With PBEsol, we obtain for intermetallic Ba₂Bi [I4/mmm, No. 139] a density of states within about 0.4 eV of the Fermi energy of 0.710 states/eV per atom.